Simulation summary

compound; system; functional; remark; result
amorphous MoO3 with 4.1 OH per nm² (a model of molybdenum's native oxide); "reaction [C6H5N]H* + Hf(NMe2)4 → [C6H5N]Hf(NMe2)3* + HNMe2 (Hf(NMe2)4 = tetrakis(dimethylamido)hafnium) at a full inhibitor layer of aniline (bound by aniline + OH* → C6H6N* + H2O; 2.7 per nm²), less one molecule per cell,, 1.46 nm² cell"; rev-vdW-DF2//r²SCAN+rVV10; "not checked against measurements; a higher saddle may lie on the way; a structure isn't fully relaxed; from a constrained structure, not a true saddle; its electronic state is in doubt; one patch of a glass that a learned potential made"; "TS energy relative to separated reactants -0.35 eV; reaction barrier from the adsorbed state 1.13 eV"
Dy-substituted polar orthorhombic HfO₂ with Dy on 12.5% of cation sites and 3.12% of the O sites vacant to compensate it; fully relaxed (zero stress), one Hf₂₈Dy₄O₆₂ SQS realization, single ferroelectric domain, Voigt axes 1 ∥ long lattice vector and 3 ∥ P counted from fluorite; PBEsol; not checked against measurements; "piezoelectric modulus e33 -0.65 C m⁻²; piezoelectric modulus e31 0.01 C m⁻²; piezoelectric modulus e32 -0.99 C m⁻²; piezoelectric modulus e15 0.27 C m⁻²; piezoelectric modulus e24 0.70 C m⁻²"